First-principles data

GdYCu2O4 (P-3m1) by hybrid DFT (HSE06) -> calculated smallest valence-to-conduction band separation at the same k-point 4.03 eV, calculated band-gap energy (incl. SOC) 3.89 eV
CaGa2O4 (Pna21) by DFT (r2SCAN) -> D_calc 4.44 g/cc, energy relative to the most stable decomposition products -2 meV per atom, cohesive energy 5.19 eV/atom
HfO6Ti2 (P42/mnm), (110) surface by DFT (r2SCAN) -> surface energy σ 0.74 J m-2
Ga2GeMoTa8 (Cccm), (130) surface by DFT (r2SCAN) -> surface energy σ 2.40 J m-2
Ni3Sb3Sr (R-3c) by DFT (r2SCAN) -> E_form -0.32 eV/atom
ReTa2W (Fm-3m), start: PBEsol by G0W0@PBEsol -> PBEsol+G0W0 quasiparticle lifetime of electrons 2 eV above the Fermi level 22.3 fs, hot-electron inelastic scattering length at 2 eV by G0W0 starting from PBEsol 12.0 nm, hole lifetime at 2 eV (G0W0 on PBEsol) 8.1 fs, hole IMFP at 2 eV from PBEsol-based G0W0 3.2 nm, hot-electron inelastic scattering length at 5 eV by G0W0 starting from PBEsol 1.4 nm
stannite Cu2HgSnTe4, (102) surface by DFT (r2SCAN) -> surface energy σ 0.35 J m-2
germanium(II) oxide (GeO) (R3), (10-10) surface by DFT (r2SCAN) -> surface energy σ 0.42 J m-2
nickel dioxide (NiO2) (Pnma) by r2SCAN+U+rVV10 -> shear modulus μ 100 GPa, Young's modulus 253 GPa
CuCdScO3 (R3m) by r2SCAN+rVV10 -> E_form -2.10 eV/atom
ordered Ga0.25Al0.75N (Pmn21), (010) surface by DFT (r2SCAN) -> surface energy σ 2.17 J m-2
Mg5Al6O14 (C2/m), compare: mixture by PBEsol against the same mixture relaxed again -> PBEsol energy relative to the mixture of competing phases 51 meV per atom
AuKNaSb (Pmmn) by hybrid DFT (HSE06) -> calculated bandgap 1.06 eV
CuF3Li6O6V2 (P-1) by r2SCAN+U -> V/N 8.7 Å3/atom
ZnSiSb2 (I-42d) by DFT (r2SCAN) -> D_calc 5.09 g/cc, energy relative to the most stable decomposition products 45 meV per atom, cohesive energy 2.84 eV/atom
Ga7O32Ti2V7 (P1) by DFT (r2SCAN) -> shear modulus μ 82 GPa, Young's modulus 211 GPa